dissociation of adsorbed CH3CH2OH into adsorbed CH3CH2O and H on CH2CHCH2-precovered Ir(111) (2.9 CH2CHCH2 per nm²), 1.03 nm² cell
functional: harmonic transition-state theory on rev-vdW-DF2
remark: this method missed its lab check on clean surfaces' barriers
log10 k_fwd (s⁻¹) at 200 °C: 6.7
log10 k_fwd (s⁻¹) at 300 °C: 7.5
log10 k_fwd (s⁻¹) at 400 °C: 8.1

reaction Rh(Me-amd)(CO)2* → Rh(CO)2* + Me-amd* on Rh(111) precovered with 5.1 C2H5 per nm², 1.57 nm² cell, Me-amd: N,N'-dimethylacetamidinate
functional: harmonic transition-state theory on RPBE//rev-vdW-DF2
remark: a ligand is bound by another atom than usual; no saddle, and the path may rise further; may be too fast, as any rise to the separated fragments isn't counted; the reactant is unbound in this method, so this means little
log10 k_fwd (s⁻¹) at 200 °C: -10.4
log10 k_fwd (s⁻¹) at 300 °C: -6.6
log10 k_fwd (s⁻¹) at 400 °C: -3.9